When the (001) face of VCaO3 (space group P-1, no. 2) (outermost layer Ca, subsurface 3 O, from the bulk band edges) is calculated with HSE06, the electron affinity χ is 1.12 eV.
We ran HSE06 on the (102) face of In3Rb2 (space group I4/mmm, no. 139) (outermost layer RbIn2, subsurface Rb2In2, from the bulk band edges) and found that its electron affinity χ is 1.59 eV.